First-principles data

HSE06 predicts that ordered PdGeSe0.75S0.25 (space group P1, triclinic) (remark: doubtful: it includes the strain energy of another functional's geometry) has a PdGeS–PdGeSe mixing energy (Pca21 endmembers as reference) of 6.928 meV atom⁻¹.
r2SCAN predicts that Pd2Ge2SeS (space group P21) has a PdGeS–PdGeSe mixing energy (Pca21 endmembers as reference) of 8.820 meV atom⁻¹.
PBEsol predicts that ordered PdGeSe0.25S0.75 (space group P1, triclinic) has a PdGeS–PdGeSe mixing energy (Pca21 endmembers as reference) of 7.410 meV atom⁻¹.